First-principles data

DFT-HSE06 gives a neutral Ca vacancy in Ca2IrPt3Si4 (space group P-4m2) (30-atom cell) a near-Fermi-level density of states (DOS, window half-width ≈ 0.4 eV) of 0.290 states/eV per atom.
DFT-HSE06 predicts that the (001) surface of Y4CTe2 (space group C2/m) (14.6 Å film) has a near-Fermi-level density of states (DOS, window half-width ≈ 0.2 eV) of 0.426 states/eV per atom.
HLE17 gives a neutral Al vacancy (V_{Al}) in cubic ordered FeGa₀.₅Al₀.₅ (space group Fm3̄m, no. 225) (32-atom supercell) (remark: doubtful) a total spin magnetic moment of the cell of 33.44 Bohr magnetons.
rMS-RPBEl predicts that orthorhombic Al₅NP₃As (space group Imm2, no. 44) has a formation energy per atom of -0.59 eV per atom.
DFT-r2SCAN predicts that monoclinic Tl₂CuAsO₄ (space group P2₁, no. 4) has a computed maximum bandgap in the neighbourhood of the Fermi energy of 1.949 eV and a computed energy gap between occupied and unoccupied states of 1.949 eV.
DFT-r2SCAN predicts that a neutral Sb vacancy (3-fold site) in Ba3Sc2Sb4 (space group C2/m) (36-atom cell, from the pure elements) has a formation energy E_f of 3.85 eV.
DFT-r2SCAN gives a substitutional Mo impurity at the Ti site (Mo_{Ti}) (site 2 of 2) in orthorhombic Ti₃GaO (space group Cmcm, no. 63) (1 in every 18 substituted) a substitution energy of 1.54 eV.
DFT-r2SCAN gives neutral antisite Ni on the Mg sublattice (Ni_{Mg}) (next to 3 Hf, 1 Mg and 12 Ni) in monoclinic Mg₃HfNi₈ (space group Cm, no. 8) (36-atom supercell) a mean outward displacement of first-shell atoms from the defect site of -0.039 angstrom and a maximum host-atom displacement of 0.181 angstrom.
DFT-r2SCAN gives Fe4Pt3Pd (space group P-1) a lattice constant a of 3.881 angstrom, a b-axis lattice constant of 4.607 angstrom, a cell length c of 7.137 angstrom, a density ρ of 13.70 g cm⁻³, an average nearest-neighbor distance ⟨dNN⟩ of 2.651 angstrom and a mean Pd–neighbor distance (12 nearest neighbors) of 2.700 angstrom.
r²SCAN+SOC gives Al substituting for Mg in MgHf2In3 (space group Cmmm) (1 in 6) (remark: doubtful: it includes the strain energy of another functional's geometry) a substitution energy of 0.16 eV.
DFT-PBEsol predicts that a (010)-oriented orthorhombic Fe₂HfSi₂ surface (space group Pbcm, no. 57) (film thickness 6.9 Å) (remark: doubtful) has a near-Fermi-level density of states (DOS, window half-width ≈ 0.2 eV) of 0.526 states/eV per atom, a spin polarization near EF of -1.19 % and a largest on-site spin moment of 1.262 Bohr magnetons.
DD-r²SCANH gives a substitutional Bi impurity at the Se site (Bi_{Se}) (site 3 of 3) in rhombohedral Cd₅ZnS₃Se₃ (space group R3, no. 146) (1 in every 12 substituted) (remark: doubtful) a computed maximum bandgap in the neighbourhood of the Fermi energy of 0.939 eV and a computed energy gap between occupied and unoccupied states of 0.939 eV.
r²SCAN-L gives hexagonal LiAuC₂ (space group P6̄m2, no. 187) a computed maximum bandgap in the neighbourhood of the Fermi energy of 1.504 eV and a computed energy gap between occupied and unoccupied states of 1.504 eV.
MACE-MPA-0 (machine-learned potential) predicts that Bi substituting for Sn in a sheet of SnTeS4 (1 in 12) has a substitution energy of 0.71 eV.
EAM (force field) gives rhombohedral Co₄PtNi₂ (space group R3m, no. 160) a shear modulus (VRH average) of 61.41 GPa, an isotropic Young's modulus in the Voigt–Reuss–Hill (VRH) scheme of 165.1 GPa, a C11 of 276.0 GPa, a C12 of 134.8 GPa, a C13 of 115.8 GPa and a C33 of 307.3 GPa.
DFT-r2SCAN gives the (110) surface of NbPdGa (space group I4mm) (12.3 Å film) a near-Fermi-level density of states (DOS, window half-width ≈ 0.2 eV) of 0.542 states/eV per atom.